Relaxed structures from a DFT study of a free-standing (101) film of 8 cation layers cut from polar orthorhombic (Pca21) Hf0.5Zr0.5O2; polar axis c, Hf and Zr in alternate planes, with 1 × (O added as a peroxide) on each face per 37 Å² cell

They can include metastable forms, forms that only their symmetry keeps from distorting, and reference structures, such as a clean host or a free molecule. Many lattices were held, and may come from another functional. Learned potentials proposed many of the starting structures, and made any amorphous part.

A film (8 Hf, 34 O and 8 Zr atoms), relaxed in r2SCAN+rVV10:
50
Lattice="5.0387 0 0 0 7.3042 0 0 0 29" pbc="T T F"
O 4.532 1.371 7.012
O 4.55 2.83 7.124
O 2.28 5.745 7.485
O 1.999 2.138 7.63
Hf 1.18 0.239 7.824
Zr 1.111 4.089 7.853
O 4.915 5.894 7.877
Zr 3.613 2.106 9.023
O 2.601 0.178 9.345
O 2.508 3.96 9.329
O 0.23 0.955 9.446
Hf 3.604 5.686 9.368
O 5.022 3.83 9.607
O 4.783 6.252 10.93
O 2.739 2.093 10.996
O 2.363 5.609 11.23
Zr 1.235 0.314 11.26
Hf 1.428 3.717 11.266
O 0.317 2.083 11.83
O 0.35 4.498 12.84
Zr 3.784 5.712 12.836
O 2.541 0.273 12.87
O 2.733 3.69 13.019
Hf 3.772 1.895 13.106
O 0.009 0.053 13.32
O 2.761 5.741 14.636
O 4.878 2.542 14.679
Zr 1.385 3.85 14.74
O 2.479 1.788 14.892
Hf 1.429 7.303 14.868
O 0.307 5.521 15.356
O 2.622 3.85 16.327
O 0.233 0.593 16.406
Zr 3.819 2.031 16.625
Hf 3.799 5.429 16.694
O 2.685 7.211 16.732
O 4.977 3.662 17.139
Zr 1.289 0.052 18.279
O 2.487 2.08 18.275
O 4.72 6.068 18.468
O 2.23 5.274 18.563
O 5.01 1.624 18.8
Hf 1.092 3.568 18.894
O 2.309 0.17 19.983
Hf 3.49 1.843 20.137
O 4.579 3.845 20.139
Zr 3.586 5.663 20.201
O 2.16 3.248 20.586
O 4.575 0.073 21.034
O 3.809 6.547 21.988

A film (8 Hf, 34 O and 8 Zr atoms), relaxed in r2SCAN+rVV10:
50
Lattice="5.0387 0 0 0 7.3042 0 0 0 28.5" pbc="T T F"
O 1.919 5.822 6.999
O 4.429 1.394 7.078
O 4.427 2.859 7.099
Hf 1.013 0.14 7.812
O 1.841 2.096 7.823
Zr 1.054 4.159 7.754
O 4.719 5.769 7.908
Zr 3.538 2.146 9.01
O 2.419 4.231 9.262
O 2.36 7.292 9.382
O 4.882 0.537 9.528
O 4.95 3.72 9.596
Hf 3.78 5.772 9.649
O 2.665 2.217 10.915
O 0.159 5.831 11.088
Hf 1.3 3.847 11.245
Zr 1.282 0.319 11.26
O 2.617 5.562 11.45
O 0.282 2.025 11.67
O 2.604 0.432 12.858
O 0.054 4.097 12.934
Hf 3.827 2.074 13.049
Zr 3.862 5.7 13.088
O 0.076 0.034 13.205
O 2.537 3.657 13.153
O 0.016 2.201 14.717
O 2.587 5.871 14.703
Hf 1.334 0.189 14.821
Zr 1.316 3.823 14.864
O 2.557 1.804 14.989
O 0.085 5.503 15.073
O 2.815 3.907 16.262
O 0.122 0.327 16.468
Zr 3.845 2.019 16.637
Hf 3.823 5.615 16.653
O 2.672 0.037 16.818
O 0.17 3.657 16.914
Zr 1.311 0.104 18.343
O 2.432 2.182 18.293
O 2.322 5.356 18.403
O 4.846 5.891 18.511
O 4.946 1.657 18.696
Hf 1.103 3.72 18.754
O 2.481 0.162 19.964
Hf 3.538 2.022 20.146
Zr 3.518 5.508 20.145
O 4.738 3.797 20.152
O 2.327 3.702 20.478
O 4.492 6.74 21.376
O 4.465 0.856 21.501

A film (8 Hf, 34 O and 8 Zr atoms), relaxed in r2SCAN+rVV10:
50
Lattice="5.0387 0 0 0 7.3042 0 0 0 28.5" pbc="T T F"
O 4.558 1.331 6.98
O 4.575 2.791 7.092
O 2.301 5.713 7.443
O 2.021 2.096 7.612
Hf 1.201 0.195 7.795
Zr 1.14 4.054 7.817
O 4.936 5.845 7.847
Zr 3.638 2.071 8.994
O 2.616 0.133 9.326
O 2.533 3.935 9.295
Hf 3.635 5.652 9.345
O 0.235 0.886 9.416
O 0.012 3.776 9.571
O 4.828 6.173 10.907
O 2.764 2.075 10.962
Zr 1.257 0.267 11.229
Hf 1.445 3.682 11.237
O 2.397 5.563 11.221
O 0.338 2.032 11.777
O 2.583 0.254 12.826
O 0.346 4.409 12.821
Zr 3.814 5.671 12.822
O 2.744 3.652 13.019
Hf 3.802 1.873 13.064
O 0.056 0.001 13.256
O 4.963 2.405 14.643
O 2.78 5.752 14.619
Zr 1.394 3.81 14.739
Hf 1.439 7.299 14.822
O 2.535 1.744 14.874
O 0.322 5.489 15.261
O 2.73 3.825 16.257
O 0.242 0.476 16.398
Zr 3.858 1.971 16.59
Hf 3.85 5.451 16.642
O 2.733 7.233 16.724
O 0.05 3.619 16.997
Zr 1.353 0.042 18.284
O 2.484 2.088 18.252
O 2.332 5.279 18.381
O 4.842 5.911 18.466
O 5.012 1.585 18.718
Hf 1.146 3.612 18.737
O 2.509 0.099 19.92
Hf 3.585 1.942 20.131
O 4.778 3.753 20.122
Zr 3.547 5.449 20.113
O 2.369 3.611 20.451
O 4.496 6.67 21.367
O 4.46 0.783 21.52
